Computed values

* MoO2(OH)-OMoO2OH + HF2⁻ + NH4⁺ reaction (aqueous, Mo-O cleavage, MoO3 cluster model), 3 extra explicit H2O, [preassociated etchant] = 1 M, via initial coordination of the entering group to the metal: LC-ωPBE-D3(BJ)/SMD//B3LYP-D4 (remark: this method missed its lab check; the metal has fewer neighbors than in many solids, so may react far more easily than its film; the metal may hold too few waters; ωB97M-V's barriers on metals are below measured ones; forms with a further bridge, which can be much lower, were left out) overall free-energy barrier ΔG‡ (25 °C, largest climb from the reactants or any earlier minimum) 17.4 kJ/mol, log10 of the Eyring rate constant per bond (s⁻¹) at 25 °C and 1 M preassociated etchant 9.7
* breaking of the silicon-silicon bond in SiH(SiH3)(OH)-SiH3 (a molecular model of silicon) by liquid water, 3 additional explicit water molecules, pure water, associative mechanism: DLPNO-CCSD(T)/CBS//B3LYP-D4 plus ωB97M-V/SMD solvation (remark: this method missed its lab check) overall free-energy barrier ΔG‡ (25 °C, largest climb from the reactants or any earlier minimum) 114.3 kJ/mol, lg(k/s⁻¹) per bond from Eyring theory in pure H2O at 25 °C -7.2
* aqueous cleavage of the Si-Si bond of SiH-Si under the dimer of a nine-atom cage cut from Si(100) and capped with H (a cluster model of silicon) by HF, 3 added explicit waters, c(etchant) = 1 mol/L, direct no-adduct path instead of the lowest path located: ωB97M-V/C-PCM//B3LYP-D4 (remark: this method missed its lab check) overall free-energy barrier ΔG‡ (25 °C, largest climb from the reactants or any earlier minimum) 131.1 kJ/mol
* cleavage of the Si–H bond in the Si(GeH3)F2–H cluster model of SiGe by OH⁻ in aqueous solution, with 3 extra explicit water molecules and 1 M etchant, via an associative route: ωB97M-V/SMD//B3LYP-D4 (remark: this method missed its lab check; another path, with a much lower barrier, may be taken instead) overall free-energy barrier ΔG‡ (25 °C, largest climb from the reactants or any earlier minimum) 75.5 kJ/mol, log10 k (Eyring, per bond, k in s⁻¹, 25 °C, 1 M etchant) -0.4
* aqueous cleavage of the Al-O bond of [Al(H2O)5-OH2]³⁺ by water, aqua ligand exchange, in pure water, 3 extra water molecules treated explicitly: r2SCAN-D4/SMD//B3LYP-D4 (remark: this method missed its lab check; continuum solvation is poor at so high a charge; ωB97M-V's barriers on metals are below measured ones) overall free-energy barrier ΔG‡ (25 °C, largest climb from the reactants or any earlier minimum) 57.0 kJ/mol, lg(k/s⁻¹) per bond from Eyring theory in pure H2O at 25 °C 2.8
* the aqueous cleavage of the Si-N bond of Si(OH)3-NH2 (a cluster model of silicon nitride) by acid hydrolysis with H3O⁺, 3 further explicit waters, etchant at 1 mol/L, an alternative to the lowest path found, associative path: ωB97M-V/SMD//B3LYP-D4 (remark: this method missed its lab check; ωB97M-V's Si-N barriers are far below those from measured etch rates) overall free-energy barrier ΔG‡ (25 °C, largest climb from the reactants or any earlier minimum) 30.0 kJ/mol
* cleavage of the Si–O bond in the Ti silicate model cluster Si(OH)3-OTi(OH)3 by aqueous HF2⁻, with 3 extra explicit water molecules and 1 M etchant, via an associative route: ωB97M-V/C-PCM//B3LYP-D4 (remark: this method missed its lab check; the metal has fewer neighbors than in many solids, so may react far more easily than its film; the metal may hold too few waters; forms with a further bridge, which can be much lower, were left out) overall free-energy barrier ΔG‡ (25 °C, largest climb from the reactants or any earlier minimum) 49.7 kJ/mol, log10 k (Eyring, per bond, k in s⁻¹, 25 °C, 1 M etchant) 4.1
* aqueous-phase Ge–Si bond scission by HF + H3O⁺ in the SiGe model cluster GeH2(SiH3)-SiH3, 1 M pre-complexed etchant, +3 explicit H2O, direct reaction, no adduct formed: LC-ωPBE-D3(BJ)/SMD//B3LYP-D4 (remark: this method missed its lab check; ωB97M-V's barriers for Ge and SiGe are far above those from measured etch rates) overall free-energy barrier ΔG‡ (25 °C, largest climb from the reactants or any earlier minimum) 259.7 kJ/mol, log10 of the Eyring rate constant per bond (s⁻¹) at 25 °C and 1 M preassociated etchant -32.7
* oxidative reaction of H2O2 with the Si–H bond of Si(GeH3)(SiH3)(OH)–H (a molecular model of SiGe) in aqueous medium, 3 further explicit waters, etchant at 1 mol/L, a second alternative to the lowest path found, one-step oxidation: LC-ωPBE-D3(BJ)/SMD//B3LYP-D4 (remark: this method missed its lab check) overall free-energy barrier ΔG‡ (25 °C, largest climb from the reactants or any earlier minimum) 186.6 kJ/mol
* aqueous cleavage of the Zr-O bond of Zr(OH)3-OSi(OH)3 (a cluster model of a silicate of Zr) by water, hydrolysis in pure water, 3 additional explicit water molecules: ωB97M-V/C-PCM//B3LYP-D4 (remark: this method missed its lab check; the metal has fewer neighbors than in many solids, so may react far more easily than its film; the metal may hold too few waters; ωB97M-V's barriers on metals are below measured ones; forms with a further bridge, which can be much lower, were left out) overall free-energy barrier ΔG‡ (25 °C, largest climb from the reactants or any earlier minimum) 63.8 kJ/mol, lg(k/s⁻¹) per bond from Eyring theory in pure H2O at 25 °C 1.6
* aqueous oxidation of the Si-Si bond of Si(AsH2)(SiH3)(OH)-SiH3 (a cluster model of silicon with arsenic) by HO2⁻, explicit solvation by 3 extra waters, 1 molar etchant, oxidation in more than one elementary step: PBE0-D3(BJ)/SMD//B3LYP-D4 (remark: this method missed its lab check) overall free-energy barrier ΔG‡ (25 °C, largest climb from the reactants or any earlier minimum) 42.2 kJ/mol, log10 k (Eyring, per bond, k in s⁻¹, 25 °C, 1 M etchant) 5.4
* Si–N bond-breaking reaction between OH⁻ and a cluster mimicking silicon nitride (Si(NH2)2(OH)-NHSiH3) under aqueous conditions, with 3 extra explicit water molecules and 1 M etchant, via an associative route: ωB97M-V/SMD//B3LYP-D4 (remark: this method missed its lab check; ωB97M-V's Si-N barriers are far below those from measured etch rates) overall free-energy barrier ΔG‡ (25 °C, largest climb from the reactants or any earlier minimum) 59.1 kJ/mol, log10 k (Eyring, per bond, k in s⁻¹, 25 °C, 1 M etchant) 2.4, base-10 logarithm of the second-order rate constant per bond in L/(mol·s) from the Eyring equation at 25 °C and infinite dilution 3.0
* reaction in which the F⁻ anion, accompanied by the NH4⁺ cation, splits the Si–O bond of Si(OSiH3)2(CH3)–OSiH3 (a cluster model of a low-dielectric-constant organosilicate) in water, associative reaction path, 1 M etchant as a preformed complex, 3 added explicit waters: PBE0-D3(BJ)/SMD//B3LYP-D4 (remark: this method missed its lab check) overall free-energy barrier ΔG‡ (25 °C, largest climb from the reactants or any earlier minimum) 79.9 kJ/mol, log10 of the Eyring rate constant per bond (s⁻¹) at 25 °C and 1 M preassociated etchant -1.2
* Ge–O bond cleavage in Ge(OH)3-OH by F⁻ in aqueous solution, 3 additional explicit water molecules, 1 M etchant, associative pathway, not the lowest path found: ωB97M-V/C-PCM//B3LYP-D4 (remark: this method missed its lab check) overall free-energy barrier ΔG‡ (25 °C, largest climb from the reactants or any earlier minimum) 55.6 kJ/mol
* NH3-mediated Al–O bond scission in the Al2O3 model cluster Al(OH)2(H2O)-OAl(OH)2(H2O) in water, microsolvated by 3 extra waters, 1 mol/L etchant, metal binds the entering ligand first: LC-ωPBE-D3(BJ)/SMD//B3LYP-D4 (remark: this method missed its lab check; the metal has fewer neighbors than in many solids, so may react far more easily than its film; the metal may hold too few waters; ωB97M-V's barriers on metals are below measured ones; forms with a further bridge, which can be much lower, were left out) overall free-energy barrier ΔG‡ (25 °C, largest climb from the reactants or any earlier minimum) 51.6 kJ/mol, log10 k (Eyring, per bond, k in s⁻¹, 25 °C, 1 M etchant) 3.8
* Ge-H bond oxidation by aqueous HO2⁻ (SiGe cluster model Ge(GeH3)2(SiH3)-H), concerted oxidation with 3 additional explicit waters, etchant concentration 1 mol L⁻¹: ωB97M-V/C-PCM//B3LYP-D4 (remark: this method missed its lab check; B3LYP-D4 and ωB97M-V disagree, so the saddle may be misplaced; probably too high, as this functional overestimates saddles with a long O-O bond; ωB97M-V's barriers for Ge and SiGe are far above those from measured etch rates) overall free-energy barrier ΔG‡ (25 °C, largest climb from the reactants or any earlier minimum) 134.0 kJ/mol, log10 k (Eyring, per bond, k in s⁻¹, 25 °C, 1 M etchant) -10.7
* aqueous Si-Si bond oxidation reaction SiH2(OH)-SiH2SiH3 + H2O2 (cluster model of silicon), explicit solvation by 3 extra waters, 1 molar etchant, oxidation in more than one elementary step: DLPNO-CCSD(T)/CBS//B3LYP-D4 plus ωB97M-V/SMD solvation (remark: this method missed its lab check) overall free-energy barrier ΔG‡ (25 °C, largest climb from the reactants or any earlier minimum) 107.4 kJ/mol, log10 k (Eyring, per bond, k in s⁻¹, 25 °C, 1 M etchant) -6.0
* HF-induced scission of the B–O bond of the anionic complex [B(OH)3-OH]⁻ in the aqueous phase, with 3 extra water molecules treated explicitly, 1 mol L⁻¹ etchant, via a dissociative pathway: PBE0-D3(BJ)/SMD//B3LYP-D4 (remark: this method missed its lab check) overall free-energy barrier ΔG‡ (25 °C, largest climb from the reactants or any earlier minimum) 34.7 kJ/mol, log10 k (Eyring, per bond, k in s⁻¹, 25 °C, 1 M etchant) 6.7
* reaction of H3O⁺(aq) with the SiO2 model cluster Si(OSiH3)2(OCH3)-OSiH3 that hydrolyzes the Si–O bond, with 3 extra explicit water molecules and 1 M etchant, via an associative route: ωB97M-V/SMD//B3LYP-D4 (remark: this method missed its lab check; probably too high, as the hydronium must stay beside the bond) overall free-energy barrier ΔG‡ (25 °C, largest climb from the reactants or any earlier minimum) 88.7 kJ/mol, log10 k (Eyring, per bond, k in s⁻¹, 25 °C, 1 M etchant) -2.7, base-10 logarithm of the second-order rate constant per bond in L/(mol·s) from the Eyring equation at 25 °C and infinite dilution -2.7
* aqueous cleavage of the Si-O bond of Si(OH)2(O⁻)-OSiH3 (a cluster model of SiO2 in an alkali) by water (helped by H3PO4), with 3 extra explicit water molecules and 1 M etchant, via an associative route: PBE0-D3(BJ)/SMD//B3LYP-D4 (remark: this method missed its lab check) overall free-energy barrier ΔG‡ (25 °C, largest climb from the reactants or any earlier minimum) 65.6 kJ/mol, log10 k (Eyring, per bond, k in s⁻¹, 25 °C, 1 M etchant) 1.3
* reaction of H3O⁺(aq) with the SiO2 model cluster SiF3-OSi(OH)F2 that hydrolyzes the Si–O bond, associative pathway, second alternative to the lowest one located, 3 additional explicit waters, etchant concentration 1 mol/L: LC-ωPBE-D3(BJ)/SMD//B3LYP-D4 (remark: this method missed its lab check; probably too high, as the hydronium must stay beside the bond) overall free-energy barrier ΔG‡ (25 °C, largest climb from the reactants or any earlier minimum) 78.1 kJ/mol
* the aqueous cleavage of the Si-O bond of SiF3-OSi(OH)3 (a cluster model of SiO2) by NH2O⁻, 3 further explicit waters, etchant at 1 mol/L, associative path: ωB97M-V/SMD//B3LYP-D4 (remark: this method missed its lab check) Δ‡G at 25 °C (greatest increase from the reactants or any preceding local minimum, counting those off the path) 54.0 kJ/mol, log10 k (Eyring, per bond, k in s⁻¹, 25 °C, 1 M etchant) 3.3
* the aqueous cleavage of the Si-O bond of Si(OSiH3)F2-OSiH3 (a cluster model of SiO2) by HF2⁻, 3 further explicit waters, etchant at 1 mol/L, a second alternative to the lowest path found, associative path: ωB97M-V/SMD//B3LYP-D4 (remark: this method missed its lab check) overall free-energy barrier ΔG‡ (25 °C, largest climb from the reactants or any earlier minimum) 24.7 kJ/mol
* breaking of the Si–C bond in Si(OH)3-CH2SiH3 (model cluster for SiC or SiCO) by aqueous HF, 1 further explicit water, etchant at 1 mol/L, an alternative to the lowest path found, direct path with no adduct: ωB97M-V/SMD//B3LYP-D4 (remark: this method missed its lab check) overall free-energy barrier ΔG‡ (25 °C, largest climb from the reactants or any earlier minimum) 177.8 kJ/mol